Compound, Symmetry, Theory, Remark, Bulk modulus [GPa]
trigonal indium aluminum gallium antimonide In₃AlGa₂Sb₆, P31m, PET-MAD-S 1.6 (machine-learned potential), -, 45
hexagonal intermetallic TaAu₂, P6/mmm, PBEsol+SOC, -, 222
monoclinic cesium rubidium iodide CsRb₃I₈, Cm, PET-OMAD-S (machine-learned potential), -, 8
monoclinic K₃TaSe₃S, Cm, PET-OMAD-S (machine-learned potential), -, 18
tetragonal intermetallic YAg₂Ga₂, I4/mmm, PET-MAD-S 1.6 (machine-learned potential), -, 91
monoclinic magnesium copper indium telluride MgCuInTe₃, Cm, MACE-MPA-0 (machine-learned potential), -, 42
tetragonal intermetallic TiNbCu₃Al₃, P4mm, PBEsol, -, 132
monoclinic LaYTl₂TeS₃, Pm, PET-MAD-S 1.6 (machine-learned potential), -, 32
orthorhombic tantalum vanadium silicide TaV₂Si₆, C222, MACE-MPA-0 (machine-learned potential), -, 214
trigonal cesium yttrium scandium sulfide Cs₂YScS₄, P3̄m1, PET-OMat-S (machine-learned potential), -, 43
monoclinic Sn₄S₂SeTe, C2/m, PET-OMat-S (machine-learned potential), -, 50
monoclinic LaIn₂BiTeS₃, Pm, PBEsol, -, 30
Pd2SSe, P-4m2, LDA, -, 112
tetragonal Li₂BaGeO₄, I4̄2m, SevenNet-l3i5 (machine-learned potential), -, 74
triclinic CuAgS₄O₁₀, P1̄, r2SCAN+D3(BJ), doubtful: it relaxed to a cell whose proportions differ from the given one's by over 8%, 17
hexagonal intermetallic MoNi₃, P6₃/mmc, PBEsol, -, 255